Calculated properties

Calculations on a two-dimensional crystal of Ga3TeSeS [Cm, no. 8] (1 layer) with r2SCAN+D3(BJ) yield a heat of formation of -0.56 eV atom⁻¹. With rev-vdW-DF2, we obtain for Mo2HfS6 [P-31m, no. 162] an average DOS within approximately ±0.4 eV of the Fermi level of 0.533 states/eV per atom. Calculations on the (001) surface plane of Ti2Zr2N3 [C2/m, no. 12] (10.2 Å film) with r2SCAN yield an average DOS within approximately ±0.2 eV of the Fermi level of 0.543 states/eV per atom. With r2SCAN+rVV10, we obtain for Al-site Si (SiAl) in AlIn5N5As [P3m1, no. 156] (1 in 4) (remark: doubtful) a substitutional energy of 1.20 eV. Calculations on Ir2RhTe6 [C2/m, no. 12] with PET-OMat-S (machine-learned potential) yield a heat of formation of -0.33 eV atom⁻¹. With r2SCAN, we obtain for Zr-site Lu (LuZr) in magnesium hexafluorozirconate [Fm-3m, no. 225] (1 in 4) a substitutional energy of 4.26 eV. With PBEsol, we obtain for ThSi2-type YSi2 [I41/amd] an average DOS within approximately ±0.4 eV of the Fermi level of 0.424 states/eV per atom. Calculations on a film, in (100) orientation, of TiSrN2 (about 10 Å thick, with Ge for the outermost Ti) with HISS+SOC yield a computed electronic band gap of 2.28 eV.